| formula | case | theory | E(ε) − E(0) [meV atom⁻¹] | σ (uniaxial, tension positive) [GPa] |
|---|---|---|---|---|
| half-Heusler TiCoSb | -2.4% uniaxial strain parallel to [110] | DFT-PBEsol | 6.060 | -4.904 |